According to PBEsol on HSE06 geometries, the complex formed by a Sc atom occupying a Hf lattice site and a Mg atom occupying a Hf lattice site (Sc_Hf–Mg_Hf) in monoclinic hafnium dioxide (charge 0, spin 1/2, about C1 symmetry, nucleus: Mg with 7 O at 2.00 to 2.44 Å, part of the defect, 2.44 Å from the atom with the most spin) has a ∫(ρ↑ − ρ↓) dV over the atom's Voronoi cell of 0.004 electrons.